Calculations on Sc5TiN6 [C2/m] with DFT-r2SCAN yield a bare plasma frequency ω_pl of 3.95 eV, a Fermi-surface rms average of v_F of 6.79 ×10⁵ m/s, a λ × ρ_0 of 21.7 ×10⁻¹⁶ Ω m², a smallest principal plasma frequency of 3.78 eV, a maximum plasma energy ħω_p of 4.20 eV and a resistivity scaling figure of merit ρλ for the best axis of 19.4 ×10⁻¹⁶ Ω m².

Calculations on Ta9VO25 [I-4] with DFT-r2SCAN yield a mean net atomic charge of Ta from Bader analysis of 3.06 e, a mean net atomic charge of V from Bader analysis of 2.32 e and a mean net atomic charge of O from Bader analysis of -1.20 e.